| Crystal | Space group | Method | Result |
|---|---|---|---|
| La2Zn3Ge4 | Cmce | r²SCAN | La-site Vzz 1.97 ×10²¹ V/m²; EFG asymmetry parameter η at the La site 0.36; La NQCC (absolute value) 9.80 MHz; highest La NQR frequency 2.07 MHz |
| Rb4AuSb | C2/c | r²SCAN | Sb-site Vzz 6.16 ×10²¹ V/m²; EFG asymmetry parameter η at the Sb site 0.36; Sb NQCC (absolute value) 80.9 MHz; highest Sb NQR frequency 23.7 MHz |
| FeNi2W | I4/mmm, #139 | r²SCAN | W-site Vzz 8.00 ×10²¹ V/m²; EFG asymmetry parameter η at the W site 0.00; Fe-site Vzz 4.09 ×10²¹ V/m²; EFG asymmetry parameter η at the Fe site 0.00; Ni-site Vzz -1.46 ×10²¹ V/m²; EFG asymmetry parameter η at the Ni site 0.00 |
| CaCu3Ga4 | P4/mmm | r²SCAN | Ca-site Vzz 2.24 ×10²¹ V/m²; EFG asymmetry parameter η at the Ca site 0.00; Ca NQCC (absolute value) 2.21 MHz; highest Ca NQR frequency 0.474 MHz; Ga-site Vzz -1.96 ×10²¹ V/m²; EFG asymmetry parameter η at the Ga site 0.78 |
| La4Rh2Ru | C2/m, #12 | r²SCAN | Ru-site Vzz -6.67 ×10²¹ V/m²; EFG asymmetry parameter η at the Ru site 0.90; Ru NQCC (absolute value) 74.2 MHz; highest Ru NQR frequency 20.0 MHz; Rh-site Vzz -12.7 ×10²¹ V/m²; EFG asymmetry parameter η at the Rh site 0.70 |
| Sr2Ag2Zn | C2/m | r²SCAN | Zn-site Vzz 2.11 ×10²¹ V/m²; EFG asymmetry parameter η at the Zn site 0.30; Zn NQCC (absolute value) 6.21 MHz; highest Zn NQR frequency 1.83 MHz |
| LiRb2Se4Ta | Fddd, #70 | r²SCAN+rVV10 | Se-site Vzz 1.32 ×10²¹ V/m²; EFG asymmetry parameter η at the Se site 0.65 |
| Au12Mg6Pt | R-3, #148 | r²SCAN | Mg-site Vzz 1.16 ×10²¹ V/m²; EFG asymmetry parameter η at the Mg site 0.28; Mg NQCC (absolute value) 5.58 MHz; highest Mg NQR frequency 1.65 MHz |
| CaCuSr | C2/m, #12 | r²SCAN | Sr-site Vzz 2.00 ×10²¹ V/m²; EFG asymmetry parameter η at the Sr site 0.34; Sr NQCC (absolute value) 14.7 MHz; highest Sr NQR frequency 2.43 MHz; Ca-site Vzz 0.66 ×10²¹ V/m²; EFG asymmetry parameter η at the Ca site 0.33 |
| Ag2BaSn2Sr2 | R-3m, #166 | r²SCAN | Ba-site Vzz -0.16 ×10²¹ V/m²; EFG asymmetry parameter η at the Ba site 0.00; Ba NQCC (absolute value) 0.899 MHz; highest Ba NQR frequency 0.449 MHz; Sr-site Vzz 3.02 ×10²¹ V/m²; EFG asymmetry parameter η at the Sr site 0.00 |
| Cs2TlSn2Br7 | I4/mmm | r²SCAN+rVV10 | Cs-site Vzz -3.13 ×10²¹ V/m²; EFG asymmetry parameter η at the Cs site 0.00; Cs NQCC (absolute value) 0.260 MHz; highest Cs NQR frequency 0.056 MHz; Tl-site Vzz 0.21 ×10²¹ V/m²; EFG asymmetry parameter η at the Tl site 0.00 |
| InSn3Sr | Pnma, #62 | r²SCAN | Sr-site Vzz -1.33 ×10²¹ V/m²; EFG asymmetry parameter η at the Sr site 0.61; Sr NQCC (absolute value) 9.83 MHz; highest Sr NQR frequency 1.59 MHz; In-site Vzz -4.01 ×10²¹ V/m²; EFG asymmetry parameter η at the In site 0.57 |
| Au2Ga2Mg2Sr | R-3m, #166 | r²SCAN | Sr-site Vzz -0.82 ×10²¹ V/m²; EFG asymmetry parameter η at the Sr site 0.00; Sr NQCC (absolute value) 6.05 MHz; highest Sr NQR frequency 1.01 MHz; Mg-site Vzz 0.24 ×10²¹ V/m²; EFG asymmetry parameter η at the Mg site 0.00 |
| CoGaO6W | P42nm, #102 | r²SCAN+U | Co-site Vzz -1.49 ×10²¹ V/m²; EFG asymmetry parameter η at the Co site 0.35; Co NQCC (absolute value) 15.2 MHz; highest Co NQR frequency 3.21 MHz; Ga-site Vzz -0.90 ×10²¹ V/m²; EFG asymmetry parameter η at the Ga site 0.97 |
| F6GaV | R-3, #148 | r²SCAN+U | Ga-site Vzz -0.40 ×10²¹ V/m²; EFG asymmetry parameter η at the Ga site 0.00; Ga NQCC (absolute value) 1.66 MHz; highest Ga NQR frequency 0.830 MHz; V-site Vzz 8.17 ×10²¹ V/m²; EFG asymmetry parameter η at the V site 0.00 |
| AuMoTa | P21/m, #11 | r²SCAN | Ta-site Vzz 6.33 ×10²¹ V/m²; EFG asymmetry parameter η at the Ta site 0.02; Ta NQCC (absolute value) 486 MHz; highest Ta NQR frequency 104 MHz; Mo-site Vzz -0.79 ×10²¹ V/m²; EFG asymmetry parameter η at the Mo site 0.49 |
| B2Lu2Na2O10Te | P21/c, #14 | r²SCAN | Te-site Vzz 15.4 ×10²¹ V/m²; EFG asymmetry parameter η at the Te site 0.31 |
| CaCoOS | P63mc | r²SCAN | S-site Vzz -2.41 ×10²¹ V/m²; EFG asymmetry parameter η at the S site 0.17; S NQCC (absolute value) 4.04 MHz; highest S NQR frequency 2.03 MHz |
| Cu2GeInTe4 | I-42m, #121 | r²SCAN+rVV10 | Te-site Vzz -26.5 ×10²¹ V/m²; EFG asymmetry parameter η at the Te site 0.72 |
| MoNi12Zn3 | P4/mmm, #123 | r²SCAN | Mo-site Vzz 2.54 ×10²¹ V/m²; EFG asymmetry parameter η at the Mo site 0.00; Mo NQCC (absolute value) 1.35 MHz; highest Mo NQR frequency 0.406 MHz |
| Y2Ni3CuSi4 | P-4m2 | r²SCAN | Y-site Vzz 3.18 ×10²¹ V/m²; EFG asymmetry parameter η at the Y site 0.25; Cu-site Vzz -0.16 ×10²¹ V/m²; EFG asymmetry parameter η at the Cu site 0.00; Cu NQCC (absolute value) 0.870 MHz; highest Cu NQR frequency 0.435 MHz |
| Al2Ga2LaY | P-3m1, #164 | r²SCAN | La-site Vzz 3.29 ×10²¹ V/m²; EFG asymmetry parameter η at the La site 0.00; La NQCC (absolute value) 16.4 MHz; highest La NQR frequency 3.51 MHz; Y-site Vzz 0.21 ×10²¹ V/m²; EFG asymmetry parameter η at the Y site 0.00 |
| Cr2Pd9Zn | P4/mmm, #123 | r²SCAN | Cr-site Vzz 0.38 ×10²¹ V/m²; EFG asymmetry parameter η at the Cr site 0.00; Cr NQCC (absolute value) 1.38 MHz; highest Cr NQR frequency 0.692 MHz; Zn-site Vzz 0.16 ×10²¹ V/m²; EFG asymmetry parameter η at the Zn site 0.00 |
| Cu2SnY2 | Immm, #71 | r²SCAN | Sn-site Vzz 0.87 ×10²¹ V/m²; EFG asymmetry parameter η at the Sn site 0.27 |
| Br9CaRb3Sn2 | P-3m1, #164 | r²SCAN+rVV10 | Ca-site Vzz 0.092 ×10²¹ V/m²; EFG asymmetry parameter η at the Ca site 0.00; Ca NQCC (absolute value) 0.090 MHz; highest Ca NQR frequency 0.019 MHz; Sn-site Vzz -0.049 ×10²¹ V/m²; EFG asymmetry parameter η at the Sn site 0.00 |
| VFePt2 | P4/mmm | r²SCAN | V-site Vzz 1.95 ×10²¹ V/m²; EFG asymmetry parameter η at the V site 0.00; V NQCC (absolute value) 2.45 MHz; highest V NQR frequency 0.525 MHz; Fe-site Vzz 4.74 ×10²¹ V/m²; EFG asymmetry parameter η at the Fe site 0.00 |
| Sr2Pt2Al | Fdd2 | r²SCAN | Sr-site Vzz -8.02 ×10²¹ V/m²; EFG asymmetry parameter η at the Sr site 0.91; Sr NQCC (absolute value) 59.1 MHz; highest Sr NQR frequency 9.15 MHz; Al-site Vzz -2.34 ×10²¹ V/m²; EFG asymmetry parameter η at the Al site 0.70 |
| Au5La | F-43m, #216 | r²SCAN | La-site Vzz 0.00 ×10²¹ V/m² |
| HRb3Te | Pm-3m, #221 | r²SCAN+rVV10 | Rb-site Vzz -3.33 ×10²¹ V/m²; EFG asymmetry parameter η at the Rb site 0.00; Rb NQCC (absolute value) 10.8 MHz; highest Rb NQR frequency 5.38 MHz; H-site Vzz 0.00 ×10²¹ V/m²; Te-site Vzz 0.00 ×10²¹ V/m² |
| CaO4Sb2 | C2/m, #12 | r²SCAN+rVV10 | Ca-site Vzz 3.23 ×10²¹ V/m²; EFG asymmetry parameter η at the Ca site 0.50; Ca NQCC (absolute value) 3.18 MHz; highest Ca NQR frequency 0.664 MHz |
| CrRhV2 | P4/mmm, #123 | r²SCAN | V-site Vzz 0.35 ×10²¹ V/m²; EFG asymmetry parameter η at the V site 0.00; V NQCC (absolute value) 0.435 MHz; highest V NQR frequency 0.093 MHz; Cr-site Vzz 2.20 ×10²¹ V/m²; EFG asymmetry parameter η at the Cr site 0.00 |
| AsNi2Te2 | P63/mmc, #194 | r²SCAN+rVV10 | Ni-site Vzz -0.50 ×10²¹ V/m²; EFG asymmetry parameter η at the Ni site 0.00; Ni NQCC (absolute value) 1.96 MHz; highest Ni NQR frequency 0.982 MHz; As-site Vzz 11.9 ×10²¹ V/m²; EFG asymmetry parameter η at the As site 0.00 |